compound, symmetry, case, functional, remark, result
Al4P3Sb, R3m, "neutral Al vacancy (site 4 of 4), 32-atom cell", DFT-PBE, -, M_tot per cell 1.075 μB; maximum spin magnetic moment on a single atom 0.190 μB
Mg2H2O3, P-3m1, "P replacing O (P(O)) (6-fold site), on 1 of 12 sublattice sites", DFT (LDA), doubtful, M_tot per cell 0.000 μB; maximum spin magnetic moment on a single atom 0.000 μB
KCl, Immm, "S replacing Cl (S(Cl)), (110)-oriented, in-plane biaxial strain of -1%, 1 of 16 sites doped", r2SCAN+D3(BJ)-ATM, -, M_tot per cell 1 μB; maximum spin magnetic moment on a single atom 0.771 μB
naquite (FeSi), -, "neutral vacant Si site (Vac(Si)), 32-site supercell", DFT-PBE, -, M_tot per cell 3.988 μB; maximum spin magnetic moment on a single atom 1.103 μB
calcite-type AlBO3, R-3c, "Zn replacing Al (Zn(Al)), on 1 of 8 sublattice sites", DFT-r2SCAN, -, M_tot per cell 1 μB; maximum spin magnetic moment on a single atom 0.090 μB
B20 CoSi, P213, "Mn substituting for Co, 1 in 16", PW91, "doubtful: the moment doesn't fit the electron count, so bands are partly filled on this k-mesh", M_tot per cell 1.834 μB; maximum spin magnetic moment on a single atom 0.665 μB
Mg4CdZnO6, P2/m, "neutral vacant Mg site (Vac(Mg)) (site 2 of 2), 24-site supercell", DFT-PBEsol, -, M_tot per cell 2.001 μB; maximum spin magnetic moment on a single atom 0.305 μB
delafossite AgRhO2, R-3m, "Mn substituting for Ag, 25% Mn", DFT-PBE, "doubtful: the moment doesn't fit the electron count, so bands are partly filled on this k-mesh", M_tot per cell 4.288 μB; maximum spin magnetic moment on a single atom 3.947 μB
cubic perovskite SrTiO3, -, "vanadium replacing Ti, x_V = 12.5%", optB86b-vdW+U, -, M_tot per cell 1 μB; maximum spin magnetic moment on a single atom 0.914 μB
Pb2SnI6, P-3m1, "Te substituting for I (site 1 of 3), 1 in 24", r2SCAN+rVV10, -, M_tot per cell 1 μB; maximum spin magnetic moment on a single atom 0.299 μB
ordered Mg0.75Zn0.25Te, P-43m, "I replacing Te (I(Te)), on 1 of 16 sublattice sites", PBE0, doubtful, M_tot per cell 1 μB
Ba2SrTi3O9, Pm, "neutral vacant Ba site (Vac(Ba)) (site 1 of 2), 30-site supercell", DFT-PBEsol, "doubtful: the moment doesn't fit the electron count, so bands are partly filled on this k-mesh", M_tot per cell 1.051 μB; maximum spin magnetic moment on a single atom 0.107 μB